Calculated properties

| formula | space group | system | theory | remark | result |
|---|---|---|---|---|---|
| InGa₅PSb₅ | P3m1 | neutral Ga vacancy defect (Vac_Ga) (site 5 of 5), vs. pure elements, 36 atoms/cell | PBEsol | - | E_f 1.70 eV |
| NaPoSe2 | I41/amd | (101) surface, 5.3 Å film | PBEsol | - | calculated energy band gap 0.00 eV |
| PtPdZn₄ | C2/m | - | optB86b-vdW | - | average DOS within approximately ±0.2 eV of the Fermi level 0.286 states/eV per atom |
| Ba₂ZnTe₂F₂ | P4̄m2 | - | r2SCAN | - | a 4.439 Å; c 9.532 Å |
| rock-salt HfN | Fm3̄m | Mn-for-Hf substitution (Mn_Hf), 12.5% Mn-doped | PBEsol | - | a 4.488 Å; average of the 6 shortest interatomic distances from the doping site 2.278 Å; lattice volume change on a per-atom basis -0.912 % |
| La₂RuCo₃ | P6₃/mmc | (101̄0)-oriented surface, 4.4 Å thin film | PBEsol+DMFT | - | maximum dynamically screened moment of a d shell in the paramagnetic state 1.027 μ_B; largest instantaneous d-shell magnetic moment 1.649 μ_B; quasiparticle mass renormalisation 2.081 |
| InAl3BAs5 | R3m | Pb substituting for In, 1 in 4 | PBEsol | doubtful: the moment doesn't fit the electron count, so bands are partly filled on this k-mesh | total spin moment per cell 0.550 μ_B; largest atomic spin magnetic moment 0.066 μ_B |
| B₆As₅Sb | Pm | Ga-for-B substitution (Ga_B) (site 6 of 6), 1/24 substitution | LDA | doubtful: it includes the strain energy of another functional's geometry | substitutional energy 0.66 eV |